Compound  Symmetry  System  Functional  r2SCAN-calculated adsorption energy E_ads for NH3 [eV]
Ga3AlP4  P-43m  (100) surface  r2SCAN meta-GGA  -0.91
CaAl2Si2  P-3m1  (10-11) surface, slab: large  r2SCAN meta-GGA  -0.96